{"compound": "a free-standing (101) film of 5 cation layers cut from tetragonal (P42/nmc) ZrO2", "system": "indexed on a 3.6 × 3.6 × 5.2 Å cell, with 6 H2O taken up on each face per 45 Å² cell", "method": "LDA on r2SCAN+rVV10 geometries", "remark": "the same calculation in r2SCAN+rVV10 missed its lab check", "γ_surf (mean of both faces, relative to the crystal and free H2O at 0 K) [J/m²]": -1.44, "[E(slab + n H2O) − E(bare slab) − n E(H2O)]/n [eV]": -1.349}
{"compound": "unsupported 5-cation-layer HfO2 (111) slab cleaved from the monoclinic P21/c phase", "system": "3 H2O adsorbed on each surface per 49 Å² cell", "method": "r2SCAN on r2SCAN+rVV10 geometries", "remark": "the same calculation in r2SCAN+rVV10 missed its lab check", "γ_surf (mean of both faces, relative to the crystal and free H2O at 0 K) [J/m²]": 0.04, "[E(slab + n H2O) − E(bare slab) − n E(H2O)]/n [eV]": -1.465}
{"compound": "a free-standing (0001) film of 6 cation layers cut from layered hexagonal (P63/mmc) ZnO", "system": "indexed on a 3.4 × 3.4 × 4.4 Å cell, bare", "method": "LDA on r2SCAN+rVV10 geometries", "remark": "not checked against measurements", "γ_surf (mean of both faces) [J/m²]": 0.65, "energy relative to bulk wurtzite (P63mc) [meV per cation]": 260.9, "energy of the crystal that it was cut from relative to the bulk wurtzite (P63mc) phase [meV per cation]": 123.7, "magnitude of the vacuum-level offset between the two faces [eV]": 0.01}
{"compound": "slab model of the tetragonal Hf0.5Zr0.5O2 (112) surface (P42/nmc, free-standing, 8 cation layers)", "system": "4 H2O adsorbed on each side of the slab per 37 Å² cell, Hf and Zr on alternating planes, indexed to a 3.6 × 3.6 × 5.2 Å bulk cell", "method": "r2SCAN on r2SCAN+rVV10 geometries", "remark": "the same calculation in r2SCAN+rVV10 missed its lab check; it may have no barrier to the lower form; only metastable", "γ_surf (mean of both faces, relative to the crystal and free H2O at 0 K) [J/m²]": -0.62}
{"compound": "CuAl(310) surface", "space_group": "#12", "system": "outer planes as cut: Cu/Cu/Al/Al at depths of 0.0/0.3/0.6/0.7 Å, axes: 12.1 × 4.1 × 6.9 Å", "method": "RPBE//rev-vdW-DF2", "remark": "not checked against measurements", "γ_surf (at mid-range chemical potentials) [J/m²]": 1.27}
{"compound": "freestanding rutile-type TiO2 (P42/mnm) nanosheet with (001) faces and a thickness of 3 cation layers", "system": "clean surface, symmetry-constrained", "method": "LDA on r2SCAN+rVV10 geometries", "remark": "not checked against measurements; keeps its phase only while its symmetry is held", "γ_surf (mean of both faces) [J/m²]": 2.33, "magnitude of the vacuum-level offset between the two faces [eV]": 0.00}
{"compound": "nickel disilicide (NiSi2)", "system": "(223) facet, CaF2 type, unreconstructed, vicinal of (111), intact Si-Ni-Si terrace layer, 2nd lowest-energy edge (PBEsol, midpoint μ), min. CN = 5 at Si, ΔN_Si = +1 per period vs. bulk + terraces", "method": "LDA on rescaled PBEsol geometries", "remark": "not checked against measurements", "γ_surf (chemical potentials midway between the pure elements' limits) [J/m²]": 1.52}
{"compound": "Ni2Si", "space_group": "Pnma", "system": "(111) surface, outer planes as cut: Ni/Ni/Ni/Ni at depths of 0.0/0.2/0.3/0.4 Å, axes: 5.0 × 3.7 × 7.0 Å", "method": "r2SCAN+rVV10//rev-vdW-DF2", "remark": "not checked against measurements", "γ_surf (at mid-range chemical potentials) [J/m²]": 3.05}
{"compound": "ruthenium aluminide (RuAl)", "space_group": "#221", "system": "(401) facet, unreconstructed, vicinal to Al-ended (100), second lowest-energy edge termination in PBEsol at midway chemical potentials, whose least coordinated atom is Al with 8 neighbours, with 0.5 fewer Al atoms per period than the crystal and its terraces would have", "method": "RPBE on rescaled PBEsol geometries", "remark": "not checked against measurements", "γ_surf (chemical potentials midway between the pure elements' limits) [J/m²]": 1.52}
{"compound": "(100)-cut slab of θ-Al2O3 (C2/m) with 6 cationic layers and vacuum on both sides", "system": "11.8 × 2.9 × 5.6 Å cell setting, 2×1 lateral supercell, uptake of 2 H2O per 33 Å² of each surface", "method": "r2SCAN on r2SCAN+rVV10 geometries", "remark": "the same calculation in r2SCAN+rVV10 missed its lab check", "γ_surf (mean of both faces, relative to the crystal and free H2O at 0 K) [J/m²]": 0.04, "[E(slab + n H2O) − E(bare slab) − n E(H2O)]/n [eV]": -0.764}
{"compound": "TaSi2", "space_group": "P6422", "system": "(10-10) surface, outer planes as cut: Si2/Si/Ta2/Si at depths of 0.0/0.7/1.4/2.2 Å", "method": "RPBE//rev-vdW-DF2", "remark": "not checked against measurements", "γ_surf (at mid-range chemical potentials) [J/m²]": 1.84}
{"compound": "a free-standing (100) film of 6 cation layers cut from body-centred tetragonal (P42/mnm) GaN", "system": "indexed on a 5.5 × 5.5 × 3.2 Å cell, 2×1 cell, with 2 H2O taken up on each face per 35 Å² cell", "method": "one-shot HSE06 on r2SCAN+rVV10 orbitals and geometries", "remark": "the same calculation in r2SCAN+rVV10 missed its lab check", "γ_surf (mean of both faces, relative to the crystal and free H2O at 0 K) [J/m²]": -0.45, "[E(slab + n H2O) − E(bare slab) − n E(H2O)]/n [eV]": -1.792}